[r2SCAN+rVV10] Cs2Sr3Ti4O11(OH)2 (Fmm2, #42), (100) surface plane: ionization energy = 2.78 eV
[r2SCAN+rVV10] Y2Mg3ONSe3Br (P21/m), (11-3) surface: ionization energy = 4.75 eV
[r2SCAN] AgAuSe (C2/m), (11-1) surface: ionization energy = 5.27 eV
[r2SCAN] Lu6Mg5Ge5O24 (I-42d, #122), (110) surface plane: ionization energy = 5.60 eV